First-principles data

According to HSE06 on r2SCAN geometries, a Ga atom (bonded to 4 O; 3.15 Å from the defect) at an O vacancy holding two H (charge +2; as one H on metal and a hydroxyl; the missing O was bonded to 2 In, 1 Ga and 1 Zn; nearest metals Ga at 1.7 Å, Zn at 2.0 Å, In at 2.6 Å, In at 2.9 Å and Ga at 3.1 Å) in amorphous InGaZnO4 of low density (5.53 g/cm³) (remark: such values missed their lab check; a learned potential made the glass) has a ⁷¹Ga NMR quadrupolar coupling parameter C_Q of -26.4 MHz.